Calculated properties

rSCAN predicts that the (11-20) face of PbSiC2 (space group P3m1) (film thickness 3.4 Å) has a calculated direct gap Eg,dir of 0.924 eV.